DFT results

According to r²SCAN+rVV10, an F atom (in C4F6; bonded to C, and to Ti of the surface; F-C 1.32 Å, F-surface Ti 2.55 Å) of reacted hexafluorobutadiene (rearranged) on bare anatase-phase TiO2 (101) substrate (adsorbed at an areal density of 0.86/nm²) (remark: other products may be lower) has a height above the adsorbate-free surface's top heavy atom of 1.5 Å.
According to r²SCAN+rVV10, a C atom (in C5O5W; bonded to O and W; C-O 1.14 Å, C-W 2.05 Å) of the adsorbed product of the step W(CO)6 → W(CO)5* + CO* on bare (111)-oriented platinum surface (adsorbed at an areal density of 0.94/nm²) (remark: the program warned about the relaxation's electronic state; the product may have lower forms) has a height above the adsorbate-free surface's top heavy atom of 2.7 Å.
According to r²SCAN+rVV10, a Cl atom (bonded to Nb; Cl-Nb 2.31 Å) of intact adsorbed NbCl5 on non-crystalline HfO2 carrying 6.7 OH per nm² of surface (adsorbed at an areal density of 0.84/nm²) (remark: one small patch, and a learned potential made the glass; a bond of the surface opens) has a height above the adsorbate-free surface's top heavy atom of 2.3 Å.
At the r²SCAN+rVV10 level, a Cl atom (in Cl4W; bonded to W, and to 2 Ru of the surface; Cl-W 2.57 Å, Cl-surface Ru 2.51 to 2.62 Å) of reacted WCl6 (split into Cl4W (on O and Ru) and 2 × Cl (on Ru)) on (2×2)-O/Ru(0001) (0.25 ML, hcp hollow) (adsorbed at an areal density of 0.99/nm²) (remark: other products may be lower) shows a height above the adsorbate-free surface's top heavy atom of 1.0 Å.